{"compound": "rhombohedral Ca3Fe12O48PbTi16", "space_group": "R3", "method": "r²SCAN+U", "magnetization M [μ_B/atom]": 0.60}